{"compound": "monoclinic Bi₃SbV₄O₁₆", "space_group": "P2", "system": "+0.8% isotropic strain within the (100) plane", "method": "PBEsol", "CBM effective mass [m₀]": 1.40}
{"compound": "tetragonal CdBa₂O₃", "space_group": "I4/mmm", "system": "keeping the Sr₂CdO₃ lattice", "method": "PBEsol", "remark": "doubtful", "CBM effective mass [m₀]": 0.59}
{"compound": "triclinic C₂₀Cl₁₄N₄", "space_group": "P-1", "system": "under 3 GPa pressure", "method": "r2SCAN+D3(BJ)", "CBM effective mass [m₀]": 1.65}
{"compound": "trigonal Pt₂SnS₃Se₃", "space_group": "P3m1", "system": "-2.4% biaxial strain parallel to (0001), zero out-of-plane strain", "method": "r2SCAN+D3(BJ)", "CBM effective mass [m₀]": 0.51}
{"compound": "monoclinic C₂H₆Zn", "space_group": "P2₁/c", "system": "under 1 GPa pressure", "method": "r2SCAN+D3(BJ)", "remark": "doubtful", "CBM effective mass [m₀]": 1.78}
{"compound": "C5FeO5", "space_group": "C2/c", "system": "at 8 GPa", "method": "HSE06+D3", "remark": "doubtful: two programs disagree under rVV10", "CBM effective mass [m₀]": 3.01}
{"compound": "rhombohedral In₂YKCl₆", "space_group": "R3", "method": "r2SCAN-L", "CBM effective mass [m₀]": 0.99}
{"compound": "monoclinic ZnCdMg₄S₆", "space_group": "P2/m", "method": "optB88-vdW", "CBM effective mass [m₀]": 0.30}
{"compound": "Ba3Ti2O7", "space_group": "Imm2", "system": "-3% biaxial strain in the (010) plane, other dimensions held", "method": "LDA+U", "CBM effective mass [m₀]": 0.64}
{"compound": "bromoform (CHBr₃)", "space_group": "P6₃", "method": "mBEEF", "remark": "doubtful", "CBM effective mass [m₀]": 2.23}
{"compound": "orthorhombic GaCd₂CuS₄", "space_group": "Pmn2₁", "method": "mBJ", "CBM effective mass [m₀]": 0.23}
{"compound": "monoclinic LiKRbP", "space_group": "P2₁/m", "method": "LDA", "CBM effective mass [m₀]": 0.17}
{"compound": "In2HfBr2I4", "space_group": "C2/m", "system": "+3% biaxial strain in the (100) plane, other dimensions held", "method": "HSE06", "CBM effective mass [m₀]": 1.09}
{"compound": "ZnSiPSb", "space_group": "Cc", "method": "PBEsol", "CBM effective mass [m₀]": 0.37}
{"compound": "monoclinic ZnBeTe₂", "space_group": "Pm", "system": "ordered, space group Pm, 58% unlike pairs", "method": "LDA", "remark": "doubtful", "CBM effective mass [m₀]": 0.37}
{"compound": "orthorhombic C₆H₆O₇", "space_group": "P2₁2₁2₁", "system": "under 1 GPa pressure", "method": "r2SCAN+rVV10", "remark": "doubtful", "CBM effective mass [m₀]": 5.06}
{"compound": "triclinic C₂₈H₂₆Pb₂", "space_group": "P-1", "method": "rVV10", "remark": "doubtful: two programs disagree under rVV10", "CBM effective mass [m₀]": 2.31}
{"compound": "triclinic InSeCl₇", "space_group": "P1", "method": "SG4", "remark": "doubtful", "CBM effective mass [m₀]": 3.96}
{"compound": "orthorhombic TaSrNO₂", "space_group": "Pmc2₁", "system": "[010] axis strained uniaxially by +1%", "method": "r²SCAN", "CBM effective mass [m₀]": 0.66}
{"compound": "tetragonal NbHf₂AlO₈", "space_group": "I-4m2", "method": "mBJ", "CBM effective mass [m₀]": 1.50}
{"compound": "trigonal ZrSrP₂O₈", "space_group": "P-3m1", "method": "r²SCAN", "CBM effective mass [m₀]": 0.83}
{"compound": "trigonal ScGaCu₂O₄", "space_group": "P-3m1", "method": "PBEsol", "CBM effective mass [m₀]": 0.47}
{"compound": "Ga7AlTeSe7", "space_group": "P3m1", "method": "LDA", "CBM effective mass [m₀]": 0.12}
{"compound": "monoclinic Ga₄TeS₃", "space_group": "Pm", "system": "[100], [010] shear strain component = +3.38%", "method": "r2SCAN+D3(BJ)", "remark": "doubtful", "CBM effective mass [m₀]": 0.34}
{"compound": "MgAc2O4", "space_group": "I4/mmm", "method": "r²SCAN", "CBM effective mass [m₀]": 0.49}
{"compound": "Sr2SnS3", "space_group": "C2/m", "method": "PBEsol+D3", "CBM effective mass [m₀]": 0.42}
{"compound": "C16H22N2O4S", "space_group": "P1", "system": "at 2 GPa", "method": "HSE06+D3(BJ)", "CBM effective mass [m₀]": 0.94}
{"compound": "Cd4GeSiO8", "space_group": "P2/m", "method": "r²SCAN", "CBM effective mass [m₀]": 0.20}
{"compound": "monoclinic C₅H₈N₄O₄", "space_group": "Cc", "system": "under 4 GPa pressure", "method": "MGGAC", "CBM effective mass [m₀]": 3.40}
{"compound": "orthorhombic Sc₂Se₂Te", "space_group": "Immm", "method": "SCAN+rVV10", "CBM effective mass [m₀]": 0.54}
{"compound": "HP1-silicon disulfide", "space_group": "P2₁/c", "system": "[010], [100] shear strain component = +3.6%", "method": "N12-SX", "CBM effective mass [m₀]": 0.64}
{"compound": "PbS", "space_group": "Cmcm", "measured": "PbS (halite, Fm-3m): electron mass = 0.16 m_e", "method": "mBJ", "CBM effective mass [m₀]": 0.28}